Calculated properties

AuRhFe$_4$ [F$\bar{4}$3m]; r2SCAN+SOC; spin part of the magnetisation: 1.76 T
RhCoY [Imma]; r2SCAN+SOC; spin part of the magnetisation: 0.41 T
GdAgCs$_2$Cl$_6$ [Fm$\bar{3}$m]; r2SCAN+SOC; spin part of the magnetisation: 0.27 T
Rh$_7$Cr [Fm$\bar{3}$m]; r2SCAN+SOC; spin part of the magnetisation: 0.20 T
NbFe4Sn [F-43m]; r2SCAN+SOC; spin part of the magnetisation: 1.23 T
Co$_{21}$B$_6$Sb$_2$ [Fm$\bar{3}$m]; r2SCAN+SOC; spin part of the magnetisation: 1.00 T
EuCs$_2$Cl$_4$ [I4/mmm]; r2SCAN+SOC; spin part of the magnetisation: 0.31 T
Fe6Zn2B [Fm-3m]; r2SCAN+SOC; spin part of the magnetisation: 1.62 T